Calculated properties

(111) K2PtCl6-type Rb2HfCl6 surface, 17.5 Å film | DFT-HSE06 | electron affinity 2.2 eV